Calculated properties

Crystal & Space group & Functional & Bulk elastic modulus [GPa] \\
\hline
MgCd7SSe7 & P3m1 & PET-OMAD-S (machine-learned potential) & 51 \\
InCoF$_{6}$ & R$\bar{3}$ & MACE-MPA-0 (machine-learned potential) & 20 \\
Zn$_{2}$Si & P$\bar{3}$m1 & PBEsol & 93 \\
Zn$_{2}$Sn$_{2}$As$_{3}$Sb & C2 & PBEsol & 57 \\
AgCuZnSiTe$_{2}$Se$_{2}$ & P1 & PBEsol & 60 \\
W$_{10}$AgAu & C2/m & MACE-MPA-0 (machine-learned potential) & 257 \\
TaTi$_{2}$Fe$_{3}$Co$_{3}$Si$_{3}$ & Imm2 & PBEsol & 242 \\
Nb$_{6}$NiGa & Pm$\bar{3}$ & PBEsol & 186 \\